* Cl3Ga4N3, ultrathin sheet, -1% uniaxial strain along a shortest lattice vector: DFT-LDA (remark: doubtful) E_vac − E_CBM 4.45 eV
* ordered W0.5Mo0.5Se2, ultrathin sheet: DFT (r2SCAN) E_vac − E_CBM 5.27 eV
* SSe3SnZr, ultrathin sheet, +3.6% uniaxial strain along a shortest lattice vector, other dimensions held: HSE03 E_vac − E_CBM 6.38 eV
* PbSnS2, sheet: HSE06@PBE (remark: doubtful) E_vac − E_CBM 3.16 eV
* GaS, ultrathin sheet, +4.5% biaxial strain in its plane: DFT-LDA E_vac − E_CBM 5.02 eV
* ZrSSe, sheet: DFT (r2SCAN) (remark: doubtful) E_vac − E_CBM 5.07 eV
* GeSSe, ultrathin sheet, on the lattice of HfSSe: optB88-vdW (remark: doubtful) E_vac − E_CBM 6.40 eV
* In3GaS4, sheet, -1% biaxial strain in its plane: DFT (r2SCAN) (remark: doubtful) E_vac − E_CBM 4.21 eV
* WSSe, sheet: revPBE (remark: doubtful) E_vac − E_CBM 3.33 eV
* As2CdS6Sn, ultrathin sheet: optB88-vdW E_vac − E_CBM 5.02 eV
* ordered MoS1.5Se0.5, ultrathin sheet, +1.5% uniaxial strain along a shortest lattice vector, other dimensions held: DFT (PBEsol) (remark: doubtful) E_vac − E_CBM 3.99 eV
* SSeTi, ultrathin sheet, on the lattice of SnSSe: DFT-LDA (remark: doubtful) E_vac − E_CBM 5.55 eV